crystal; symmetry; system; theory; D(E) averaged from about 0.4 eV below to about 0.4 eV above E_F [states/eV per atom]
hexagonal NiMg2; P6222; +1.5% biaxial strain in the (10-10) plane; LDA; 0.509